DFT results

Within TASK, Sb2SSe2 (R3m) is found to have an electron effective mass m* of 0.24 m_0.
NaLi2Au3C6 (R32) was studied in GGA-PBEsol, where its electron effective mass m* equals 0.25 m_0.